Computed values

Task: estimate the SevenNet-0+D3(BJ) (machine-learned potential) result for wurtzite CdSe [P63mc].
Answer: lowest optical phonon at the zone centre (negative if imaginary) 32.25 cm⁻¹